compound  space group  system  functional  minimum He-Al distance [Å]  minimum He-Ru distance [Å]  off-center displacement of He from the vacancy at the nearest ideal Al site [Å]
Ru2Al3  I4/mmm, no. 139  V_Al–He complex, energetically preferred Al site, 9 Al and 5 Ru in the coordination shell of He  r²SCAN  2.46  2.73  0.33